DFT results

Compound & Space group & Case & Method & Remark & Voronoi atomic spin population ρ [electrons] \\
\hline
diamond cubic Si & Fd-3m & interstitial Ca, charge +1, spin 1/2, about C3v symmetry, nucleus: Si with 4 Si at 2.36 Å, 7.07 Å from the atom with the most spin, mean of 3 alike & PBEsol on HSE06 geometries & probably depends on the cell's size & 0.003 \\